DFT results

monoclinic HfO2 (space group P21/c), Ni on Hf's site, charge +1, spin 1/2, about C1 symmetry, nucleus: Ni with 6 O at 1.84 to 2.06 Å, part of the defect, 1.95 Å from the atom with the most spin | r²SCAN on HSE06 geometries (remark: transition-metal guests' couplings missed their lab check; a lower, rearranged state exists; the ground state is unsure; the orbital term is left out, and may be large) | dipolar hyperfine parameter T for ⁶¹Ni (A_∥ = A_iso + 2T): -1.46 MHz
bixbyite In2O3 (space group Ia-3), Ni substituting for In, charge -1, spin 1, on the In site with 6 O at a mean 2.18 Å, about S6 symmetry, nucleus: Ni with 6 O at 2.15 Å, part of the defect and with the most spin | HSE06 (remark: transition-metal guests' couplings missed their lab check; the orbital term is left out, and may be large) | dipolar hyperfine parameter T for ⁶¹Ni (A_∥ = A_iso + 2T): 6.83 MHz
diamond cubic Si (space group Fd-3m), Ni on Si's site, charge -2, spin 1, about C3v symmetry, nucleus: Ni with 4 Si at 2.25 to 2.26 Å, part of the defect and with the most spin | DD-PBE0 on HSE06 geometries (remark: transition-metal guests' couplings missed their lab check; the orbital term is left out, and may be large) | dipolar hyperfine parameter T for ⁶¹Ni (A_∥ = A_iso + 2T): 11.5 MHz
4H-SiC, Ni in an interstitial position, 4H polytype, charge +2, spin 1, about C3v symmetry, nucleus: Ni with 6 C at 2.08 to 2.26 Å and 6 Si at 2.15 to 2.56 Å, part of the defect and with the most spin | r²SCAN on HSE06 geometries (remark: transition-metal guests' couplings missed their lab check; the orbital term is left out, and may be large) | dipolar hyperfine parameter T for ⁶¹Ni (A_∥ = A_iso + 2T): 0.94 MHz
monoclinic Ga2O3, Ni substituting for Ga, charge -1, spin 1, on the Ga site with 6 O at a mean 2.00 Å, about Cs symmetry, nucleus: Ni with 6 O at 2.01 to 2.14 Å, part of the defect and with the most spin | PBEsol on HSE06 geometries (remark: transition-metal guests' couplings missed their lab check; the orbital term is left out, and may be large) | dipolar hyperfine parameter T for ⁶¹Ni (A_∥ = A_iso + 2T): 4.03 MHz